Task: estimate the r²SCAN+D3(BJ) result for cubic Ba₄TeS₃ (No. 221).
Answer: ΔH_mix relative to BaS (Fm-3m) and BaTe (Fm-3m) 78.12 meV atom⁻¹

Q: What does revPBE give for cubic Ba₄Te₃S (No. 221)?
A: The ΔH_mix relative to BaS (Fm-3m) and BaTe (Fm-3m) is 58.23 meV atom⁻¹.